At the r2SCAN level, an O atom (bonded to 1 In and 2 Ga; 2.08 Å from the defect) at an O vacancy (charge +2; the missing O was bonded to 2 In and 1 Ga; nearest metals Ga at 1.9 Å, In at 2.5 Å, In at 2.8 Å, In at 3.2 Å and In at 3.6 Å) in indium gallium oxide (amorphous, 2 In per 1 Ga) (remark: not checked against measurements; a learned potential made the glass; includes a lasting rearrangement of the glass; without the cell's charged background, about 0.2 eV higher per unit of positive charge; with the core hole its sign may differ) shows an initial-state O 1s binding-energy shift (relative to its element's mean in the defect-free film) of -0.01 eV and an initial-state O 1s binding-energy shift (relative to the same atom without the defect) of 0.38 eV.
According to r2SCAN, an O atom (bonded to 2 Ga; 3.28 Å from the defect) at an O vacancy holding one H (charge +1; as H on metal; the missing O was bonded to 2 In and 1 Ga; nearest metals In at 1.9 Å, In at 2.1 Å, Ga at 2.8 Å, Zn at 3.3 Å and Ga at 3.4 Å) in amorphous multicomponent oxide with In, Ga and Zn cations in a mole ratio of 1:3:2 (remark: not checked against measurements; a learned potential made the glass; without the cell's charged background, about 0.2 eV higher per unit of positive charge; with the core hole its sign may differ) has an initial-state O 1s binding-energy shift (relative to its element's mean in the defect-free film) of -0.46 eV and an initial-state O 1s binding-energy shift (relative to the same atom without the defect) of -0.10 eV.
According to r2SCAN, an O atom (bonded to 2 In, 1 Ga and 1 Zn; 3.68 Å from the defect) at interstitial H (charge -1; as a hydroxyl; nearest metals Ga at 2.4 Å, Ga at 2.6 Å, Ga at 2.6 Å, Zn at 2.7 Å and Zn at 2.8 Å) in amorphous multicomponent oxide with In, Ga and Zn cations in a mole ratio of 1:1:4 (remark: not checked against measurements; a learned potential made the glass; it may ionize in a larger cell; metals trap two of the electrons, and in HSE06 such forms are almost never as stable as charge +1; includes a lasting rearrangement of the glass; without the cell's charged background, about 0.2 eV higher per unit of positive charge; with the core hole its sign may differ) has an initial-state O 1s binding-energy shift (relative to its element's mean in the defect-free film) of 0.00 eV and an initial-state O 1s binding-energy shift (relative to the same atom without the defect) of -0.01 eV.
At the r2SCAN level, an O atom (bonded to 2 In and 1 Ga; 3.26 Å from the defect) at an O vacancy (charge +2; the missing O was bonded to 2 In and 1 Ga; nearest metals Ga at 2.0 Å, In at 2.5 Å, In at 3.0 Å, In at 3.2 Å and Ga at 3.4 Å) in indium gallium oxide (amorphous, 3 In per 1 Ga) (remark: not checked against measurements; a learned potential made the glass; includes a lasting rearrangement of the glass; without the cell's charged background, about 0.2 eV higher per unit of positive charge; with the core hole its sign may differ) shows an initial-state O 1s binding-energy shift (relative to its element's mean in the defect-free film) of -0.40 eV and an initial-state O 1s binding-energy shift (relative to the same atom without the defect) of -0.07 eV.
At the r2SCAN level, an O atom (bonded to 4 In; 3.41 Å from the defect) at an O vacancy holding two H (charge 0; as two H on metals; the missing O was bonded to 4 In; nearest metals In at 1.9 Å, In at 2.1 Å, In at 2.4 Å, In at 2.6 Å and In at 3.4 Å) in indium zinc oxide (amorphous, 2 In per 1 Zn) (remark: not checked against measurements; a learned potential made the glass; with the core hole its sign may differ) shows an initial-state O 1s binding-energy shift (relative to its element's mean in the defect-free film) of 0.32 eV and an initial-state O 1s binding-energy shift (relative to the same atom without the defect) of -0.09 eV.
According to r2SCAN, an O atom (bonded to 2 In, 1 Ga and 1 Zn; 3.51 Å from the defect) at interstitial H (charge -1; as a hydroxyl; nearest metals Zn at 2.5 Å, In at 2.8 Å, In at 3.0 Å, In at 3.1 Å and Zn at 3.2 Å) in amorphous In-Ga-Zn oxide (In:Ga:Zn = 2:1:2) (remark: not checked against measurements; a learned potential made the glass; metals trap two of the electrons, and in HSE06 such forms are almost never as stable as charge +1; without the cell's charged background, about 0.2 eV higher per unit of positive charge; with the core hole its sign may differ) has an initial-state O 1s binding-energy shift (relative to its element's mean in the defect-free film) of -0.15 eV and an initial-state O 1s binding-energy shift (relative to the same atom without the defect) of 0.08 eV.
According to r2SCAN, an O atom (bonded to 1 In and 3 Ga; 3.14 Å from the defect) at an O vacancy (charge +2; the missing O was bonded to 1 In and 2 Ga; nearest metals Ga at 2.6 Å, In at 2.6 Å, Ga at 2.8 Å, Ga at 3.0 Å and Ga at 3.2 Å) in amorphous In-Ga-Zn oxide (In:Ga:Zn = 1:4:1) (remark: not checked against measurements; a learned potential made the glass; without the cell's charged background, about 0.2 eV higher per unit of positive charge; with the core hole its sign may differ) has an initial-state O 1s binding-energy shift (relative to its element's mean in the defect-free film) of 0.17 eV and an initial-state O 1s binding-energy shift (relative to the same atom without the defect) of 0.19 eV.
At the r2SCAN level, an O atom (bonded to 1 In and 2 Ga; 3.88 Å from the defect) at interstitial H (charge +1; as a hydroxyl; nearest metals Ga at 2.4 Å, Ga at 2.5 Å, In at 2.5 Å, Ga at 2.7 Å and Ga at 3.3 Å) in amorphous In-Ga oxide (In:Ga = 1:5) (remark: not checked against measurements; a learned potential made the glass; without the cell's charged background, about 0.2 eV higher per unit of positive charge; with the core hole its sign may differ) shows an initial-state O 1s binding-energy shift (relative to its element's mean in the defect-free film) of -0.09 eV and an initial-state O 1s binding-energy shift (relative to the same atom without the defect) of 0.10 eV.
At the r2SCAN level, an O atom (bonded to 2 Ga and 2 Zn; to 2 Ga and 1 Zn without the defect; 3.30 Å from the defect) at interstitial H (charge +1; as a hydroxyl; nearest metals Ga at 2.4 Å, Zn at 2.6 Å, Zn at 2.6 Å, Ga at 2.6 Å and Zn at 2.7 Å) in amorphous Ga-Zn oxide (Ga:Zn = 1:1) (remark: not checked against measurements; a learned potential made the glass; without the cell's charged background, about 0.2 eV higher per unit of positive charge; with the core hole its sign may differ) shows an initial-state O 1s binding-energy shift (relative to its element's mean in the defect-free film) of 0.61 eV and an initial-state O 1s binding-energy shift (relative to the same atom without the defect) of 0.51 eV.
At the r2SCAN level, an O atom (bonded to 3 Ga; 3.44 Å from the defect) at interstitial H (charge -1; as a hydroxyl; nearest metals Ga at 2.4 Å, Zn at 2.5 Å, Zn at 2.5 Å, Ga at 2.6 Å and Ga at 2.7 Å) in amorphous Ga-Zn oxide (Ga:Zn = 5:1) (remark: not checked against measurements; a learned potential made the glass; metals trap two of the electrons; includes a lasting rearrangement of the glass; without the cell's charged background, about 0.2 eV higher per unit of positive charge; with the core hole its sign may differ) shows an initial-state O 1s binding-energy shift (relative to its element's mean in the defect-free film) of 0.41 eV and an initial-state O 1s binding-energy shift (relative to the same atom without the defect) of -0.34 eV.
At the r2SCAN level, an O atom (bonded to 3 In and 1 Zn; 3.86 Å from the defect) at an O vacancy (charge 0; the missing O was bonded to 2 In, 1 Ga and 1 Zn; nearest metals In at 1.7 Å, In at 1.9 Å, Zn at 2.6 Å, Ga at 3.2 Å and Ga at 3.3 Å) in amorphous In-Ga-Zn oxide (In:Ga:Zn = 5:1:3) (remark: not checked against measurements; a learned potential made the glass; with the core hole its sign may differ) shows an initial-state O 1s binding-energy shift (relative to its element's mean in the defect-free film) of -0.01 eV and an initial-state O 1s binding-energy shift (relative to the same atom without the defect) of -0.14 eV.
According to r2SCAN, an O atom (bonded to 3 In and 1 Zn; 3.13 Å from the defect) at an O vacancy (charge 0; the missing O was bonded to 3 In; nearest metals In at 1.8 Å, In at 2.0 Å, In at 2.5 Å, Zn at 3.4 Å and Ga at 3.5 Å) in amorphous In-Ga-Zn oxide (In:Ga:Zn = 2:3:1) (remark: not checked against measurements; a learned potential made the glass; with the core hole its sign may differ) has an initial-state O 1s binding-energy shift (relative to its element's mean in the defect-free film) of 0.05 eV and an initial-state O 1s binding-energy shift (relative to the same atom without the defect) of -0.01 eV.
At the r2SCAN level, an O atom (bonded to 1 Ga and 2 Zn; 2.02 Å from the defect) at interstitial H (charge -1; as a hydroxyl; nearest metals Zn at 2.4 Å, Zn at 2.5 Å, Ga at 2.6 Å, Zn at 2.7 Å and Ga at 3.2 Å) in amorphous Ga-Zn oxide (Ga:Zn = 1:2) (remark: not checked against measurements; a learned potential made the glass; the structure isn't a minimum in HSE06; metals trap two of the electrons, and in HSE06 such forms are almost never as stable as charge +1; includes a lasting rearrangement of the glass; without the cell's charged background, about 0.2 eV higher per unit of positive charge; with the core hole its sign may differ) shows an initial-state O 1s binding-energy shift (relative to its element's mean in the defect-free film) of -0.51 eV and an initial-state O 1s binding-energy shift (relative to the same atom without the defect) of 0.24 eV.
At the r2SCAN level, an O atom (bonded to 2 Ga and 1 Zn; 3.45 Å from the defect) at an O vacancy holding two H (charge +2; as one H on metal and a hydroxyl; the missing O was bonded to 2 Ga and 1 Zn; nearest metals Zn at 1.7 Å, Ga at 1.8 Å, Ga at 3.1 Å, Ga at 3.3 Å and Ga at 3.3 Å) in gallium zinc oxide (amorphous, 2 Ga per 1 Zn) (remark: not checked against measurements; a learned potential made the glass; includes a lasting rearrangement of the glass; without the cell's charged background, about 0.2 eV higher per unit of positive charge; with the core hole its sign may differ) shows an initial-state O 1s binding-energy shift (relative to its element's mean in the defect-free film) of 0.29 eV and an initial-state O 1s binding-energy shift (relative to the same atom without the defect) of 0.03 eV.
According to r2SCAN, an O atom (bonded to 3 In and 1 Ga; 3.38 Å from the defect) at an O vacancy with one H 4.1 Å away (charge -1; as H on metal; the missing O was bonded to 2 Ga and 1 Zn; the metals nearest to the vacant site are In at 2.0 Å, In at 2.1 Å, In at 2.4 Å, Ga at 2.8 Å and Ga at 3.5 Å) in non-crystalline InGaZnO4 (remark: not checked against measurements; a learned potential made the glass; it may ionize in a larger cell; metals trap two of the electrons, and in HSE06 such forms are almost never as stable as charge +1; without the cell's charged background, about 0.2 eV higher per unit of positive charge; with the core hole its sign may differ) has an initial-state O 1s binding-energy shift (relative to its element's mean in the defect-free film) of -0.42 eV and an initial-state O 1s binding-energy shift (relative to the same atom without the defect) of -0.35 eV.
At the r2SCAN level, an O atom (bonded to 3 In and 1 Ga; 3.02 Å from the defect) at an O vacancy with one H 2.3 Å away (charge -1; as H on metal; the missing O was bonded to 1 In, 1 Ga and 1 Zn; the metals nearest to the vacant site are Ga at 1.6 Å, In at 1.8 Å, Zn at 2.6 Å, Zn at 2.9 Å and Ga at 3.4 Å) in amorphous multicomponent oxide with In, Ga and Zn cations in a mole ratio of 2:1:1 (remark: not checked against measurements; a learned potential made the glass; metals trap two of the electrons, and in HSE06 such forms are almost never as stable as charge +1; without the cell's charged background, about 0.2 eV higher per unit of positive charge; with the core hole its sign may differ) shows an initial-state O 1s binding-energy shift (relative to its element's mean in the defect-free film) of 0.41 eV and an initial-state O 1s binding-energy shift (relative to the same atom without the defect) of -0.07 eV.